HSE06 on r²SCAN geometries predicts that an O atom (bonded to 2 In and 1 Zn; 1.79 Å from the defect) at interstitial H (charge +1; as a hydroxyl; nearest metals Ga at 2.3 Å, Ga at 2.6 Å, In at 2.8 Å, In at 3.1 Å and In at 3.1 Å) in amorphous InGaZnO4 (cooled at 3 K/ps) (remark: such values missed their lab check; a learned potential made the glass) has a C_Q(¹⁷O) of 2.91 MHz.

LAK on r²SCAN geometries predicts that an O atom (bonded to 1 Ga and 3 Zn; 2.94 Å from the defect) at an O vacancy holding one H (charge +1; as H on metal; the missing O was bonded to 2 Ga and 1 Zn; nearest metals Ga at 1.7 Å, Zn at 2.9 Å, Ga at 3.0 Å, Zn at 3.4 Å and Zn at 3.4 Å) in non-crystalline Ga-Zn oxide of metal composition Ga:Zn = 1:2 (remark: such values missed their lab check; a learned potential made the glass) has a C_Q(¹⁷O) of 2.71 MHz.

LAK on r²SCAN geometries predicts that an O atom (bonded to 3 In and 1 Ga; 3.58 Å from the defect) at interstitial H (charge -1; as H on metal; nearest metals Ga at 1.7 Å, In at 2.0 Å, Ga at 2.7 Å, In at 3.3 Å and In at 3.3 Å) in amorphous In-Ga oxide (In:Ga = 1:1) (remark: such values missed their lab check; a learned potential made the glass; usually not the lowest form at this charge; the sign means little, as η is near 1) has a C_Q(¹⁷O) of 2.05 MHz.

r2SCAN gives an O atom (bonded to 2 In and 1 Zn; 1.61 Å from the defect) at an O vacancy holding two H (charge +2; as one H on metal and a hydroxyl; the missing O was bonded to 2 In and 2 Zn; nearest metals In at 2.2 Å, In at 2.6 Å, Zn at 2.7 Å, Zn at 3.0 Å and In at 3.8 Å) in amorphous In-Ga-Zn oxide (In:Ga:Zn = 2:1:2) (remark: such values missed their lab check; a learned potential made the glass; the structure isn't a minimum in HSE06) a C_Q(¹⁷O) of 4.13 MHz and a quadrupole asymmetry parameter η of 0.86.

LAK on r²SCAN geometries predicts that an O atom (bonded to 1 In, 1 Ga and 2 Zn; 2.89 Å from the defect) at an O vacancy holding two H (charge +2; as one H on metal and a hydroxyl; the missing O was bonded to 4 In; nearest metals In at 2.1 Å, In at 2.3 Å, In at 2.6 Å, In at 2.6 Å and In at 3.3 Å) in non-crystalline In–Ga–Zn oxide with [In]:[Ga]:[Zn] = 4:2:3 (remark: such values missed their lab check; a learned potential made the glass) has a C_Q(¹⁷O) of -2.44 MHz.

r2SCAN gives an O atom (bonded to 2 In, 1 Ga and 1 Zn; 2.53 Å from the defect) at interstitial H (charge -1; as H on metal; nearest metals Ga at 1.8 Å, In at 2.1 Å, Zn at 2.6 Å, Zn at 2.7 Å and In at 3.0 Å) in non-crystalline In–Ga–Zn oxide with [In]:[Ga]:[Zn] = 2:1:1 (remark: such values missed their lab check; a learned potential made the glass; usually not the lowest form at this charge) a C_Q(¹⁷O) of -1.45 MHz and a quadrupole asymmetry parameter η of 0.66.

HSE06 on r²SCAN geometries gives an O atom (bonded to 2 Ga and 1 Zn; 3.51 Å from the defect) at interstitial H (charge +1; as a hydroxyl; nearest metals Ga at 2.4 Å, Zn at 2.5 Å, Ga at 2.9 Å, In at 3.0 Å and In at 3.0 Å) in amorphous In-Ga-Zn oxide (In:Ga:Zn = 1:3:2) (remark: such values missed their lab check; a learned potential made the glass) a C_Q(¹⁷O) of 5.62 MHz.

r2SCAN gives an O atom (bonded to 1 In and 3 Zn at 1.90 to 2.24 Å) in non-crystalline In–Ga–Zn oxide with [In]:[Ga]:[Zn] = 1:1:2 (undefected host, quenched structure no. 4) (remark: such values missed their lab check; a learned potential made the glass) a C_Q(¹⁷O) of 3.26 MHz and a quadrupole asymmetry parameter η of 0.36.